crystal  space group  theory  calculated minimum direct band gap [eV]
Y3WO7  C2221  HSE06  1.38